Computed values

Within r2SCAN+U, Sr4NiTaO8 [Cmcm] is found to have a volume of 13.8 Å³/atom.
Within r2SCAN+U, hexagonal Mg₄MnO₅ [P6̄m2] is found to have a computed direct band gap of 3.43 eV.
Within r2SCAN+U, monoclinic CoP₂O₇ [P2₁] is found to have a maximum local magnetic moment of 0.94 μB, a saturation magnetic polarisation J_s of 0.00 T and an energy change from FM to the most stable non-FM ordering of -1 meV per magnetic atom.
distorted rutile MoO₂ was studied in r2SCAN+rVV10, where its mass density equals 6.51 g/cm3, its atomization energy per atom equals 6.06 eV atom⁻¹ and its N(E_F) equals 0.158 per eV per atom. Experiment gives it a density of 6.47 g/cm³ (given as specific gravity) and a cohesive energy of 6.03 eV per atom (heats of formation).